Simulation summary

| Formula | Space group | Case | Functional | net magnetization [μB per atom] |
|---|---|---|---|---|
| tungsten vanadium tin sulfide (W2VSnS8) | Imm2 | -2.25% biaxial strain in the (010) plane | rVV10 | 0.10 |